1. amorphous InGaZnO4 of low density (4.75 g/cm³), O atom (bonded to 2 In and 2 Zn; 3.41 Å from the defect) at an O vacancy (charge +2; the missing O was bonded to 3 In; nearest metals In at 2.2 Å, In at 2.3 Å, In at 2.6 Å, Ga at 3.3 Å and Zn at 3.7 Å): DFT (r2SCAN) (remark: such values missed their lab check; a learned potential made the glass; includes a lasting rearrangement of the glass) C_Q (e²qQ/h) of ¹⁷O -3.37 MHz, asymmetry parameter η of the electric field gradient tensor 0.51
2. amorphous SiO2 with 4.1 OH per nm², MoO2Cl2 adsorbed on a full inhibitor layer of pivalic acid (bound by tBuCOOH + OH* → C5H9O2* + H2O; 2.8 per nm²), 1.45 nm² cell, gas at 10 Pa: transition-state theory on r2SCAN+rVV10 (remark: not checked against measurements; one patch of a glass that a learned potential made; the slab has a lower form; with estimated vibrations) log10 θ_eq of the intact molecule at 400 °C, neglecting reactions -8.8